crystal	system	method	remark	C_Q(⁶⁷Zn) [MHz]	EFG asymmetry parameter η
low-density a-InGaZnO4 (ρ = 5.24 g/cm³)	Zn atom (bonded to 4 O; to 5 O without the defect; 2.24 Å from the defect) at an O vacancy holding one H (charge +1; as H on metal; the missing O was bonded to 2 In and 1 Zn; nearest metals In at 2.0 Å, In at 2.1 Å, Zn at 2.2 Å, Zn at 3.1 Å and Ga at 3.2 Å)	DFT-r2SCAN	such values missed their lab check; a learned potential made the glass	25.2	0.11